Simulation summary

Compound  Space group  expt.  Theory  Result
monoclinic AcSb₂  C2/m  -  r2SCAN+rVV10  theoretical density 8.00 g/cc; E_coh 4.14 eV per atom; N(EF) 0.393 per eV per atom
rhombohedral La₂Ga₂Te  R3̄m  -  r2SCAN+rVV10  theoretical density 6.51 g/cc; formation energy ΔEcp relative to the most competing phases -52 meV atom⁻¹; E_coh 4.68 eV per atom; N(EF) 0.23 per eV per atom
monoclinic barium molybdate  P2₁/c  BaMoO4 (scheelite, I41/a): density 4.87 g/cm³ (X-ray density, X-ray diffraction)  r2SCAN+U  theoretical density 5.49 g/cc; formation energy ΔEcp relative to the most competing phases 65 meV atom⁻¹
hexagonal ordered InAs₀.₂₅P₀.₇₅  P6₃mc  -  r2SCAN+rVV10  theoretical density 4.98 g/cc; formation energy ΔEcp relative to the most competing phases 8 meV atom⁻¹; E_coh 3.38 eV per atom